Computed values

According to r2SCAN+rVV10, Ga2S3 in Imm2 has a hole mass in the lightest direction of 0.43 mₑ, a hole mass in the heaviest direction of 21.02 mₑ, a distance from the holes' edge to the other spin's of 0.00 eV and a holes' distance to the next band at their edge of 0.10 eV. At the r2SCAN+U+rVV10 level, HfNiLa2O6 in P21/c shows a hole mass in the lightest direction of 8.05 mₑ, a hole mass in the heaviest direction of 17.53 mₑ, a distance from the holes' edge to the other spin's of 0.00 eV and a holes' distance to the next band at their edge of 0.00 eV. At the r2SCAN+rVV10 level, GaLiSe2 in P41212 shows a hole mass in the lightest direction of 0.78 mₑ, a hole mass in the heaviest direction of 1.56 mₑ, a distance from the holes' edge to the other spin's of 0.00 eV and a holes' distance to the next band at their edge of 0.12 eV. According to r2SCAN+rVV10, GaRbSe2 in C2/c has a hole mass in the lightest direction of 0.77 mₑ, a hole mass in the heaviest direction of 2.31 mₑ, a distance from the holes' edge to the other spin's of 0.00 eV and a holes' distance to the next band at their edge of 0.29 eV.